compound; space group; system; method; average volume per atom [Å³/atom]
Y2ZrN3; #164; at 12 GPa; PBEsol; 13
PtNiCuAl3; #99; -; PBEsol; 13
Cu3AuIn8; #221; -; PBEsol; 21
Li5Se; #189; -; PBEsol; 17